{"formula": "MgHfNi4", "sg": "#216", "case": "neutral point defect H_i, 24 atoms per supercell, pure elements as reference", "xc": "DFT-HSE06", "remark": "doubtful: it includes the strain energy of another functional's geometry", "formation energy [eV]": 0.25}
{"formula": "LaBi3", "case": "(100)-cut slab, ~9 Å thick ({110} of the parent tetragonal lattice), outermost Bi replaced by Sb", "xc": "DFT-PBEsol", "computed band gap [eV]": 0.00}
{"formula": "Mg2Cd3S3Se2", "sg": "Cm", "xc": "DD-r²SCANH", "computed widest gap near the Fermi level [eV]": 2.388, "computed gap between filled and empty levels [eV]": 2.388}
{"formula": "MgMnRhPt", "case": "(110) film, about 9 Å thick, with Li for the outermost Mg", "xc": "DFT-r2SCAN", "work function [eV]": 4.28}